| Crystal | Space group | Method | Remark | Result |
|---|---|---|---|---|
| Pd7Sb | Fm-3m, no. 225 | r2SCAN | - | lowest optical phonon at the zone centre (negative if imaginary) 37.56 cm⁻¹; electron-phonon coupling constant λ 0.358; electrons' mean free path at 300 K 3.649 nm |
| Al7Ti | P2/m, no. 10 | LDA | doubtful | density of states within about 0.2 eV of the Fermi level 0.505 states/eV per atom |
| Bi4Te3S3 | Pmn21, no. 31 | PET-OMAD-S+D3(BJ) (machine-learned potential) | - | volume 27.8 Å³ per atom |
| Ca3BaO4 | Cmmm, no. 65 | HSE06 | - | density 4.246 g/cm³; mean distance to the nearest neighbour 2.456 Å; lattice constant a 7.111 Å; lattice constant b 10.03 Å; lattice constant c 3.528 Å; mean distance from the Ca site to its 6 nearest neighbours 2.474 Å |